{"compound": "MgHgZnSSe2", "space_group": "Cc, monoclinic", "method": "r2SCAN+D4", "energy of mixing from Mg2ZnSSe2 and Hg2ZnSSe2 in the Imm2 structure [meV/atom]": 1.342}